crystal	system	functional	remark	result
decomposition of surface-bound MoCl5 to surface-bound MoCl4 and Cl on Mo(110) with 5.3 coadsorbed H atoms per nm²	in-plane cell area 1.12 nm²	RPBE//rev-vdW-DF2	it may split as it lands; further bonds break past the saddle; the top lies below the separated reactants or products	activation barrier from the adsorbed reactant -0.02 eV
reaction Ru(acac)2(CO)2* → Ru(CH3C(O)CHC(CH2)O)(acac)(CO)2* + H* on Ru(0001)	acac: acetylacetonate	optB88-vdW//rev-vdW-DF2	the same calculation in rev-vdW-DF2 missed its lab check	activation barrier from the adsorbed reactant 0.07 eV; energy of the transition state relative to the gas-phase reactant -2.69 eV